- NbAg [P4/mmm]: PBEsol density of states within about 0.2 eV of the Fermi level 0.912 states/eV per atom, mean Fermi velocity 5.545 10⁵ m/s
- AlGa2N3 [Immm, orthorhombic], under uniaxial strain of -3% in the [100] direction, other dimensions fixed: LDA energy relative to the unstrained cell 14.51 meV/atom, uniaxial stress, positive in tension -18.04 GPa
- GaAuSTe [Pm, monoclinic]: PBE density 6.254 g/cm³, mean distance to the nearest neighbour 2.500 Å, lattice constant a 6.729 Å, lattice constant b 3.845 Å, lattice constant c 8.836 Å, β of the conventional cell 98.00 °
- lithium bromide, freestanding sheet: PBEsol electron affinity 2.00 eV